Calculated properties

We ran r²SCAN on tetragonal Sr₂TiPd₃As₄ [P-4m2] and found that its Ti 3d PDOS per atom integrated over occupied states is 2.9, its normalized first moment of the occupied Ti 3d projected density of states about EF is -1.94 eV, its Pd 4d PDOS per atom integrated over occupied states is 9.3, its normalized first moment of the occupied Pd 4d projected density of states about EF is -3.46 eV, its As 4s PDOS per atom integrated over occupied states is 1.7 and its normalized first moment of the occupied As 4s projected density of states about EF is -11.46 eV. We ran r2SCAN+rVV10 on La8Sn3Sb3 [C2] and found that its Sn 5p PDOS per atom integrated over occupied states is 3.0, its normalized first moment of the occupied Sn 5p projected density of states about EF is -1.59 eV, its Sb 5s PDOS per atom integrated over occupied states is 1.5, its normalized first moment of the occupied Sb 5s projected density of states about EF is -9.32 eV, its Sb 5p PDOS per atom integrated over occupied states is 3.6 and its normalized first moment of the occupied Sb 5p projected density of states about EF is -2.61 eV.